Simulation summary

## Ru(CO)$_{3}$_ads on ruthenium (10$\bar{1}$1)
rev-vdW-DF2 results
remark: a ligand is bound by another atom than usual
shortest bond between an Ru atom of the adsorbate and an Ru atom of the surface: 2.60 Å
shortest C–Ru bond length between adsorbate and surface: 2.03 Å
shortest O–Ru bond length between adsorbate and surface: 2.24 Å
intra-adsorbate Ru–O bond length: 2.33 Å
r$_{max}$(C–O), adsorbate-internal bonds: 1.31 Å
r$_{max}$(Ru–C), adsorbate-internal bonds: 2.06 Å